Simulation summary

(101)-oriented alpha-cristobalite SiO2 with 4.9 Q3 Si-OH surface sites per nm², band of the Si-O stretch of OH bonded to Si (2 modes per cell) at the reacting site before the step Mg-O-H* + Hf(NMe2)4 → Mg-O-Hf(NMe2)3* + HNMe2 (earlier: MgCp2 binds at O-H and loses Cp as CpH, then H2O replaces the grafted group's Cp with OH, releasing CpH), in-plane cell area of 1.6 nm² by rev-vdW-DF2 (remark: other bonds also changed, which the equation doesn't show) => ⟨d⟩ of the stretching bonds 1.653 Å